## cubic PbSe(111)/rhombohedral Ga2O3(0001) interface
r2SCAN+rVV10 with HSE06 band edges results
valence-band offset (film minus the substrate): 3.54 eV